{"formula": "monoclinic PbTi₃O₇(100) on cubic LuNiSb(110)", "xc": "r2SCAN+rVV10", "work of separation [J/m²]": 1.35, "closest atomic contact across the interface [Å]": 2.07, "interfacial dipole shift [eV]": -0.71}
{"formula": "cubic YZn(100)/rhombohedral NaHoS₂(10-14) contact", "xc": "r2SCAN+rVV10 with HSE06 band edges", "remark": "this method failed a lab check: a barrier's change between two metals on one substrate; 4f levels left out", "Schottky barrier height for electrons [eV]": 0.16, "Schottky barrier height for holes [eV]": 2.95}
{"formula": "1L-Mo₀.₂₅W₀.₇₅S₂/1L-tungsten disulfide", "xc": "r2SCAN+rVV10 with HSE06 band edges", "conduction band offset of Mo₀.₂₅W₀.₇₅S₂ with respect to WS₂ [eV]": -0.101}
{"formula": "Mo₃S₄/SiGe(001)", "xc": "r2SCAN with HSE06 band edges", "remark": "this method failed its lab check", "Schottky barrier height for electrons [eV]": 0.56, "Schottky barrier height for holes [eV]": 0.48}
{"formula": "Cmc21 Si2N2O(110) on Pm-3m Ca3PN(110)", "xc": "r2SCAN+rVV10", "work of separation [J/m²]": 2.63, "closest atomic contact across the interface [Å]": 1.67, "interfacial dipole shift [eV]": 2.46}
{"formula": "BaSn₀.₇₅Ti₀.₂₅O₃/Ba₀.₅Pb₀.₅SnO₃ heterojunction on KTa₀.₇₅Nb₀.₂₅O₃(001)", "xc": "a dielectric-dependent hybrid+SOC", "valence band offset of BaSn₀.₇₅Ti₀.₂₅O₃ with respect to Ba₀.₅Pb₀.₅SnO₃ [eV]": -0.618, "computed Eg(BaSn₀.₇₅Ti₀.₂₅O₃) [eV]": 4.732, "computed Eg(Ba₀.₅Pb₀.₅SnO₃) [eV]": 3.158}
{"formula": "RuGa/gallium nitride (000-1)", "xc": "r2SCAN with HSE06 band edges", "remark": "this method failed its lab check", "Schottky barrier height for electrons [eV]": 1.63, "Schottky barrier height for holes [eV]": 1.53}
{"formula": "cubic ZrMo₂(110) on tetragonal HgCdTe₂(100) [zincblende (110)]", "xc": "r2SCAN+rVV10", "closest atomic contact across the interface [Å]": 2.83, "interfacial dipole shift [eV]": -0.42}